First-principles data

We ran PET-OMat-S (machine-learned potential) on Ge3La2Ni (Pmm2, No. 25) and found that its average volume per atom is 22.5 A^3/atom.